DFT results

| Formula | System | Theory | Remark | Result |
|---|---|---|---|---|
| TaCl5* on β-Ga2O3(010) fluorinated with 2.9 on-top and 8.7 bridging F per nm² | 0.73 intact molecules per nm² | r²SCAN+rVV10 | the surface is metastable, as it has a lower form | net Bader charge on the adsorbate 0.18 e; vacuum level shift on adsorption -0.78 eV |
| CH2CHCH2 adsorbate on the CoAl(110) slab with mixed Al–Co termination and a pre-existing adlayer of 6.6 AlCl units per nm² | cell cross-section 0.91 nm^2 | rev-vdW-DF2 | an adsorbed state may be short-lived | net Bader charge on the adsorbate -0.34 e; work function change on adsorption -0.05 eV; highest harmonic wavenumber of the adsorbate 3136 cm-1 |
| SiF4/Si(111):Cl, with each top-layer Si bonded to a single Cl | 0.87 intact molecules per nm² | r²SCAN+rVV10 | - | net Bader charge on the adsorbate -0.01 e; vacuum level shift on adsorption 0.02 eV |
| CH2 adsorbed on Ru(0001) precovered with 11.8 F per nm² | 1.02 nm² cell | rev-vdW-DF2 | - | net Bader charge on the adsorbate -0.22 e; work function change on adsorption 0.02 eV; highest harmonic wavenumber of the adsorbate 2938 cm-1 |
| SiH3N(CH3)2/Si-terminated TaSi2(10-12) with an F precoverage of 15.7 nm⁻² | cell cross-section 1.53 nm^2 | rev-vdW-DF2 | the surface itself rearranges; the layer rearranges into a lower form than its reference; it may split as it lands; the layer has a lower arrangement that the search missed; the search may have missed a lower arrangement of the layer; may include a further rebuilding of the surface | net Bader charge on the adsorbate 0.16 e; work function change on adsorption -1.18 eV; highest harmonic wavenumber of the adsorbate 3041 cm-1 |
| atomic H adsorbed on Al-terminated θ-CuAl2(001) precovered with 10.9 H per nm² | cell cross-section 1.83 nm^2 | rev-vdW-DF2 | - | net Bader charge on the adsorbate -0.66 e; work function change on adsorption 0.10 eV; highest harmonic wavenumber of the adsorbate 1788 cm-1 |
| SiBrI on Si-terminated ZrSi2(021) (cell axes c < a < b) | - | rev-vdW-DF2 | - | net Bader charge on the adsorbate -0.28 e; work function change on adsorption (one adsorbate per 0.92 nm²) 0.07 eV; highest harmonic wavenumber of the adsorbate 393 cm-1 |
| Ti(OiPr)4 adsorbed on fluorinated rutile SnO2(110), with 4.7 terminal F and 4.7 bridging F per nm² | 0.58 intact molecules per nm² | r²SCAN+rVV10 | the gap nearly closes, so it's sensitive to the cell and method | net Bader charge on the adsorbate 0.55 e; vacuum level shift on adsorption -1.64 eV; magnitude of the adsorbate's Hirshfeld spin moment 0.50 μB |
| hydrogen adatom on fluorine-precovered iridium (211) (12.8 × 10¹⁴ F atoms/cm²) | cell cross-section 1.09 nm^2 | rev-vdW-DF2 | - | net Bader charge on the adsorbate -0.02 e; work function change on adsorption 0.03 eV; highest harmonic wavenumber of the adsorbate 1581 cm-1 |
| SiH3 on NiSi(111) (Ni/Si termination) precovered by 1-dimethylamino-2-propoxide at 1.9 per nm² | 1.54 nm² cell, dmap: 1-dimethylamino-2-propoxide | rev-vdW-DF2 | the layer has a lower arrangement that the search missed | net Bader charge on the adsorbate -0.13 e; work function change on adsorption 0.11 eV; highest harmonic wavenumber of the adsorbate 2107 cm-1 |
| Pt(CH3C(O)CHC(CH2)O)(acac) adsorbed on Pt(111) | acac: acetylacetonate | rev-vdW-DF2 | - | net Bader charge on the adsorbate 0.27 e; work function change on adsorption (one adsorbate per 1.69 nm²) -1.22 eV; highest harmonic wavenumber of the adsorbate 3059 cm-1 |
| Al(CH3) adsorbed on Al-terminated Al3Ti(110) precovered with 5.7 Al(CH3) per nm² | cell cross-section 1.4 nm^2 | rev-vdW-DF2 | the layer has a lower arrangement that the search missed; the search may have missed a lower arrangement of the layer | net Bader charge on the adsorbate 0.01 e; work function change on adsorption -0.03 eV; highest harmonic wavenumber of the adsorbate 3032 cm-1 |